With r²SCAN+rVV10, we obtain for antipolar Pbca ZrO2 co-doped with 3.12% Gd and 3.12% Sc on the cation sublattice and charge-compensated by 1.56% vacancies on the O sublattice (zero pressure, one Zr30GdScO63 SQS) a mean Bader charge of Gd of 2.18 e, a mean Bader charge of Zr of 2.69 e, a mean Bader charge of Sc of 2.14 e and a mean Bader charge of O of -1.35 e.